First-principles data

crystal & space group & method & remark & formation energy from the elements [eV per atom] \\
\hline
W2SnSe3S2Te & Cm & r2SCAN+rVV10 & - & -0.39 \\
Mg5HgO6 & C2/m & DFT-PBEsol & - & -2.27 \\
KLaGeF6 & P3 & DFT-PBEsol & - & -3.16 \\
Pb4CdS3Se2 & I4mm & DFT (LDA) & - & -0.55 \\
Rb2TeO2F4 & I4/m & SevenNet-l3i5 (machine-learned potential) & - & -2.11 \\
Sc4In2O & I4/mmm & DFT (LDA) & doubtful: it includes the strain energy of another functional's geometry & -1.29 \\
Hf2ZrAgN & P4/mmm & r2SCAN-L & - & -0.75 \\
Zr2Co2Au & Immm & DFT-PBEsol & - & -0.42 \\